First-principles data

Ir2V3Ti3 in #155 was studied in PBEsol+SOC (remark: doubtful: it includes the strain energy of another functional's geometry), where its energy of formation equals -0.55 eV/atom. Within LDA, SiCP2 in #31 (remark: doubtful: it includes the strain energy of another functional's geometry) is found to have an energy of formation of 0.37 eV/atom. Sn4GePb3 in P3m1 was studied in rSCAN (remark: doubtful: it includes the strain energy of another functional's geometry), where its energy of formation equals 0.15 eV/atom. VMn4Mo5 in P4/mmm was studied in PET-OMat-S (machine-learned potential), where its energy of formation equals 0.06 eV/atom. Within r²SCAN+D3(BJ), Sn3S4Te2 in #156 is found to have an energy of formation of -0.12 eV/atom. Within r²SCAN+rVV10, Pt2CoTi2Si4 in #164 is found to have an energy of formation of -0.66 eV/atom. Within LDA, ordered Cd0.5Zn0.5Se in #156 is found to have an energy of formation of -0.50 eV/atom. NiCoFe3Mn in #38 was studied in PBEsol, where its energy of formation equals 0.09 eV/atom. Within r²SCAN-L, In2Au5Ag in #25 (remark: doubtful: it includes the strain energy of another functional's geometry) is found to have an energy of formation of -0.12 eV/atom. RbPbTe2 in I4/mcm was studied in MS1 (remark: doubtful: it includes the strain energy of another functional's geometry), where its energy of formation equals -0.59 eV/atom. Within LDA, MgCd4S3Se2 in R3m (remark: doubtful: it includes the strain energy of another functional's geometry) is found to have an energy of formation of -0.77 eV/atom. NbLa2LiO6 in #14 was studied in PBEsol, where its energy of formation equals -3.12 eV/atom. AuFe2WN in #123 was studied in mBEEF (remark: not the ground state), where its energy of formation equals -0.01 eV/atom. Within r²SCAN+rVV10, CH3BrClF in #62 is found to have an energy of formation of -0.46 eV/atom. Within LDA, Co3Al2 in P4/mmm (remark: doubtful: it includes the strain energy of another functional's geometry) is found to have an energy of formation of -0.49 eV/atom. Within MACE-MPA-0 (machine-learned potential), NbWHfC3 in #156 is found to have an energy of formation of -0.51 eV/atom. SrRuO3 (SRO) in #74 was studied in PBEsol, where its energy of formation equals -1.89 eV/atom. Within MACE-MPA-0 (machine-learned potential), SnTiSr2O6 in #225 is found to have an energy of formation of -2.82 eV/atom. Within PET-OMat-S (machine-learned potential), Ga6ScMg in #123 is found to have an energy of formation of -0.26 eV/atom. SrP2PtO6 in R-3m was studied in r2SCAN, where its energy of formation equals -1.87 eV/atom. Within PET-OMat-S (machine-learned potential), Pt3W in #194 is found to have an energy of formation of -0.21 eV/atom. CsNaOsO4 in I-4 was studied in LDA (remark: doubtful: it includes the strain energy of another functional's geometry), where its energy of formation equals -1.53 eV/atom. NiCe in #166 was studied in RPA@r²SCAN (remark: doubtful: it includes the strain energy of another functional's geometry), where its energy of formation equals 0.05 eV/atom. As measured, NiCe (Cmcm) has a formation enthalpy of -60.6 kJ/mol (298 K, high temperature calorimetry). Within r2SCAN, Gd3ZnO in #166 is found to have an energy of formation of -1.30 eV/atom. Within PBEsol, PbNiRhPrSb in #129 is found to have an energy of formation of -0.54 eV/atom. Within TPSS, Sc2CdSiO6 in #146 (remark: doubtful: it includes the strain energy of another functional's geometry) is found to have an energy of formation of -2.77 eV/atom. Within r²SCAN+SOC, Sb3Te4 in P63/m (remark: doubtful: it includes the strain energy of another functional's geometry) is found to have an energy of formation of 0.06 eV/atom. Within rev-vdW-DF2, Al2B2N3As in #156 is found to have an energy of formation of -0.37 eV/atom. Within PBEsol, W6Nb7O30 in #143 is found to have an energy of formation of -2.31 eV/atom. Within HSE06, Au6BBi2 in #225 is found to have an energy of formation of 0.22 eV/atom. Within TPSS, In2AlBP4 in Amm2 is found to have an energy of formation of -0.11 eV/atom. Within SOGGA, PdIn6 in P4/mmm is found to have an energy of formation of -0.12 eV/atom.